| compound | space group | method | ΔHf [eV/atom] | measured |
|---|---|---|---|---|
| PtGeTe | No. 198 | r2SCAN | -0.5 | - |
| CsAgMg2Te3 | P42/mmc | r2SCAN+rVV10 | -0.9 | - |
| K2TlRhF6 | No. 146 | r2SCAN | -2.4 | - |
| CsLa2I5 | No. 140 | HSE06+D3 | -1.7 | - |
| NaCuTeF | No. 129 | r2SCAN | -1.4 | - |
| CdHfF6 | No. 148 | r2SCAN+U | -3.5 | - |
| RbBa2Ta3O10 | No. 123 | r2SCAN+rVV10 | -3.2 | - |
| MgBe2As2 | No. 164 | PBE | -0.3 | - |
| ZrCoGe | No. 62 | r2SCAN | -0.7 | - |
| BiI3 | No. 4 | PBE | -0.4 | BiI3 (R-3): formation enthalpy = -150 kJ/mol (298 K) |
| ScAlB2O6 | No. 15 | r2SCAN | -3.1 | - |
| MgCr5SeS7 | No. 160 | r2SCAN | -1.1 | - |
| LiAlSiS4 | No. 82 | r2SCAN | -1.2 | - |
| spinel MgAl2Se4 | - | r2SCAN | -1.1 | - |
| Sr6NiGaSn | No. 71 | PBE | -0.3 | - |
| Na2CdO2 | No. 45 | r2SCAN | -1.3 | - |